Simulation summary

sodium copper gallium selenide NaCuGa$_2$Se$_4$ [No. 82] | r2SCAN meta-GGA | hole effective mass in the ab plane: 1.8 m_0 | effective hole mass along the crystallographic c axis: 0.85 m_0
ZrH$_2$Cl$_6$ [No. 15] | r2SCAN+rVV10 | hole effective mass at 3° from the a axis: 1.4 m_0 | m$_h$* along b: 5.8 m_0 | m$_h$* (3° from c*): 10 m_0